compound, space group, system, theory, remark, hole effective mass m_h* harmonically averaged over directions [m0], experiment
KInMo2O8, P-3m1, -, r²SCAN, doubtful, 2.847, -
Mg4Sn3GeAs8, P1, -1% uniaxial strain along [001], DFT-LDA, -, 0.165, -
trigonal Se, P3121, "+4.5% uniaxial strain along [11-20], other dimensions held", r2SCAN+D3(BJ), doubtful, 0.413, "unstrained Se (trigonal, P3121): hole mass = 1.4 m_e (density-of-states)"
urea (CH4N2O), P-42_1m, P = 2 GPa, rVV10, -, 4.460, -